r²SCAN predicts that a Zn atom (bonded to 4 O; 3.02 Å from the defect) at interstitial H (charge +1; as a hydroxyl; nearest metals In at 2.8 Å, Zn at 2.9 Å, In at 3.0 Å, Zn at 3.0 Å and In at 3.1 Å) in InGaZnO4 (amorphous, low density, 5.24 g/cm³) (remark: such values missed their lab check; a learned potential made the glass; includes a lasting rearrangement of the glass) has a ⁶⁷Zn quadrupole coupling C_Q (eQV_zz/h) of 30.3 MHz and an EFG asymmetry parameter η of 0.26.